First-principles data

formula & space group & system & functional & remark & result \\
\hline
otherwise unpassivated GaSb(110) surface & - & reaction AsH3(g) + Cl* → AsH2* + HCl(g) (exchange with a surface group; the molecule's H atom bonds to the surface group's Cl atom, and the rest of the molecule stays on the surface) at a surface Ga atom, H on an adjacent Sb, 1.58 nm² surface cell & transition-state theory on rev-vdW-DF2//r2SCAN+rVV10 & not checked against measurements; the products lie above the transition state & log10 of the rate of crossing the barrier in s⁻¹ (from the gas at 1 Torr, per free site, 400 °C) 1.8; log10 of the rate of crossing the barrier in s⁻¹ (from the gas at 1 Torr, per free site, 550 °C) 2.1; log10 of the rate of crossing the barrier in s⁻¹ (from the gas at 1 Torr, per free site, 700 °C) 2.4; log10 of the rate constant of crossing the barrier in s⁻¹ (from the adsorbed state, 400 °C) 8.2; log10 of the rate constant of crossing the barrier in s⁻¹ (from the adsorbed state, 550 °C) 9.1; log10 of the rate constant of crossing the barrier in s⁻¹ (from the adsorbed state, 700 °C) 9.8 \\
HCOOH(a) → HCOO(a) + H(a) on Ru(0001) precovered with 2.9 trimethylenemethane/nm² & - & 1.02 nm² cell, tmm: trimethylenemethane & r2SCAN+rVV10//rev-vdW-DF2 & not checked against measurements & reaction energy (each species adsorbed separately) -0.99 eV \\
gaseous AsH2Cl & - & name: chloroarsine & binary-encounter-Bethe (BEB) theory on G0W0 levels//ωB97X-D3(BJ) & this method missed its lab check & peak total electron-impact ionization cross section 8.41 Å² \\
RhSi & P213 & B20 structure, in tension along [110], other stresses relaxed & r²SCAN & not checked against measurements & engineering tensile strain at the peak stress 11.1 % \\
amorphous InGaZnO_x (In/Ga/Zn molar ratio 2/1/3) & - & In atom (with a share of the trapped electrons; neighbours O at 2.18, 2.20, 2.27 and 2.34 Å; nearest metal Zn at 2.80 Å; 4.44 Å from the defect) at interstitial H (charge -1; as a hydroxyl; nearest metals Zn at 2.3 Å, Zn at 2.3 Å, Zn at 2.5 Å, Zn at 2.6 Å and Zn at 2.8 Å) & HSE06 ΔSCF on r2SCAN geometries & not checked against measurements; a learned potential made the glass; metals trap two of the electrons, and in HSE06 such forms are almost never as stable as charge +1; includes a lasting rearrangement of the glass; without the cell's charged background, about 0.2 eV higher per unit of positive charge & core-level In 3d binding-energy shift (relative to its element's mean in the defect-free film) -0.15 eV \\
bare Pt(111) & - & C atom (in C2H5; bonded to 3 H and C; one of 2 alike) of reacted AlEt3 (split into C2H5Al (on Pt) and 2 × C2H5 (on Pt)), coverage 0.94 per nm² & r2SCAN+rVV10 & other products may be lower & shortest bond length C-H 1.09 Å; longest bond length C-H 1.10 Å; bond length C-C 1.51 Å; height above the adsorbate-free surface's top heavy atom 2.9 Å \\
amorphous InGaZnO_x (In/Ga/Zn molar ratio 10/1/1) & - & O atom (bonded to 2 In and 1 Zn; 2.82 Å from the defect) at an O vacancy with one H 3.3 Å away (charge -1; as H on metal; the missing O was bonded to 2 Ga and 1 Zn; the metals nearest to the vacant site are Ga at 1.6 Å, In at 2.0 Å, Ga at 2.2 Å, Zn at 3.3 Å and In at 3.7 Å) & r²SCAN & such values missed their lab check; a learned potential made the glass; it may ionize in a larger cell; metals trap two of the electrons, and in HSE06 such forms are almost never as stable as charge +1; includes a lasting rearrangement of the glass & quadrupole coupling C_Q of ¹⁷O -3.37 MHz; field-gradient asymmetry η 0.68 \\
Ba-doped m-HfO2 (P21/c), 6.25 cat% Ba, with 3.12% compensating O vacancies & - & coherent with the (111) plane of the polar phase at -2% biaxial strain, in its own most stable orientation, one SQS supercell (Hf30Ba2O62) & r2SCAN+rVV10 & not checked against measurements; the monoclinic phase is strongly distorted & shortest edge of the pseudocubic cell 5.060 Å; middle edge of the pseudocubic cell 5.169 Å; longest edge of the pseudocubic cell 5.328 Å \\